Computed values

With HSE06 hybrid DFT, we obtain for the Vac_Y–N_O center in C-type Y2O3 (charge -1, spin 1/2, on the Y site with 6 O at a mean 2.28 Å, about C1 symmetry, nucleus: Y with 5 O at 2.25 to 2.30 Å and 1 N at 2.41 Å, 2.41 Å from the atom with the most spin) (remark: this charge is never the stable one; the isotropic part lacks core polarization) an isotropic ⁸⁹Y hyperfine coupling a of 5.32 MHz and an axial ⁸⁹Y hyperfine coupling b (A∥ = a + 2b) of -0.73 MHz.